Formula	Space group	Case	Functional	Remark	Result
the reaction SiH3* → SiH2* + H* on Mo(321)	-	-	harmonic transition-state theory on optB88-vdW//rev-vdW-DF2	the same calculation in rev-vdW-DF2 missed its lab check on barriers	log₁₀ of the forward rate constant kf (s⁻¹) at 200 °C 12.6; log₁₀ of the forward rate constant kf (s⁻¹) at 300 °C 12.7; log₁₀ of the forward rate constant kf (s⁻¹) at 400 °C 12.8; log₁₀(k_−1/s⁻¹), reverse step, per site with θ = 1 for each reacting adsorbate, T = 300 °C 8.2
the gas-phase reaction Mo(cyclo[CH2CHCHCHCHCHCH])(CO)2 + Si(NH2)4 → MoH(cyclo[CH2CHCHCHCHCHCH])(NHSi(NH2)3)(CO)2	-	second reactant: a molecular model of an amino group; surface modeled: silicon nitride	ωB97X-D3(BJ)	-	Hirshfeld charge of Mo in the first reactant 0.37 e; r(H-N) for the reacting bond of reactant 2 1.01 angstrom; H–N Mayer bond order in the second reactant (reacting bond) 0.95
gas-phase reaction Ga(OtBu) → Ga + OtBu	-	-	CCSD(T)//PBE0-D3(BJ)	not checked against measurements	enthalpy of bond dissociation at 298 K 409.6 kJ/mol
cubic cobalt monoaluminide	No. 221	unsupported nanowire of diameter 0.64 nm with its axis along [111], made, modeled as a periodic Al7Co7 cell of 14 atoms	DFT-PBEsol	this method missed its lab check on elements' work functions	workfunction ϕ 4.54 eV
reaction Al(CH3CH(CH2)CH3)(CH3CH(CH3)O)* → Al(CH3CH(CH2)CH3)* + CH3CH(CH3)O* on Al-terminated γ-TiAl(110)	-	-	rev-vdW-DF2	this method missed its lab check	ETS − EIS, with the adsorbed reactant as initial state 0.58 eV
gas-phase reaction SiF3(OiPr) → SiHF3 + Me2CO	-	-	ωB97M-V//PBE0-D3(BJ)	not checked against measurements	one-step activation enthalpy at 298 K 281.6 kJ/mol; one-step activation free energy at 298 K and 1 bar 286 kJ/mol; one-step activation free energy at 500 K and 1 bar 288 kJ/mol; one-step activation free energy at 700 K and 1 bar 290 kJ/mol
OH,H-co-terminated Si(100)-(2×1), one OH and one H per dimer, with same-side placement of every OH in the row	-	etch step (*Si)2(*SiH)Si(OH) + HBr(g) → (*Si)2(*SiH)SiBr + H2O(g) (HBr replacing OH), in-plane supercell area: 1.18 nm2	r²SCAN+rVV10	this method missed its lab check on barriers; a higher saddle may lie on the way; the saddle covers only a later part of the step; the saddle covers only part of the step	reverse activation barrier relative to the adsorbed products 0.64 eV
clean Si(001)-(2×1)	-	reaction Si2H6(g) → Si2H5* + H* (dissociative adsorption; Si2H5 goes to the Ge atom and H to the Si atom) at neighbouring atoms of two dimers in one row (bare Si and bare Ge), 2.36 nm² simulation cell	RPBE//r²SCAN+rVV10	r2SCAN+rVV10 missed its lab check on barriers; a state with two lone dangling bonds may have a lower, spin-polarized form	Ea from the adsorbed state 0.39 eV; saddle-point energy relative to the separated reactants 0.55 eV; backward reaction barrier 1.47 eV; energetic span of the reaction path (largest rise from any state to a later one) 0.55 eV
amorphous indium-zinc oxide (1:2 In:Zn)	-	O atom (neighbours Zn at 2.00 Å (which has 4 O), Zn at 2.06 Å (5 O), In at 2.13 Å (5 O), In at 2.19 Å (6 O); H at 2.25 Å; 2.24 Å from the defect) at interstitial H (charge 0; as H on metal; nearest metals Zn at 1.8 Å, Zn at 1.8 Å, Zn at 1.9 Å, Zn at 2.8 Å and In at 3.2 Å)	DFT (r2SCAN)	a learned potential made the glass; this form is never the stable one in HSE06	local s spin magnetization inside the PAW sphere 0.005 electrons; p-electron spin moment of the atom within its PAW sphere 0.090 electrons
monoclinic hafnium zirconate	No. 7	interstitial copper (Cu_i) diffusion, an ordered alloy, path: the lowest for long-range travel along one line, charge +1	hybrid DFT (HSE06)	a rival form or path lies close; not checked against measurements	migration volume ΔVm = ∂Em/∂P 3.5 Å^3; slope of migration energy vs. tensile biaxial strain in the (001) plane -87 meV/%; change in migration barrier per unit tensile strain, uniaxial stress along [100] -69 meV/%
Cr adatom on free-standing monolayer h-BN	-	-	hybrid DFT (HSE06)	a further charge may be stable	lowest-energy charge state for a mid-gap Fermi level 0.00 e; most positive thermodynamically stable charge 1 e; smallest stable q (signed) 0.00 e
gas-phase dissociation Ti(OEt)3 → Ti(OEt)2 + OEt	-	-	r²SCAN-D4//ωB97X-D3(BJ)	not checked against measurements; a structure keeps a stray imaginary mode	BDE(0 K) 4.55 eV